- α-cristobalite SiO2(101) with 4.9 single silanols per nm², band of the O-H stretch of OH bonded to Mo (one mode per cell) at the reacting site after the step O-MoCl3(OH)* + H2O → O-MoCl2(OH)2* + HCl (earlier: MoCl5 binds at O-H and loses Cl as HCl, then H2O replaces the grafted group's Cl with OH, releasing HCl), 1.6 nm² cell: r²SCAN+rVV10 (remark: such values missed their lab check in r2SCAN+rVV10; the product may have lower forms) harmonic vibrational frequency 3701 1/cm, band position with Morse anharmonic correction 3509 1/cm, ν̃_harm with H replaced by ²H 2694 1/cm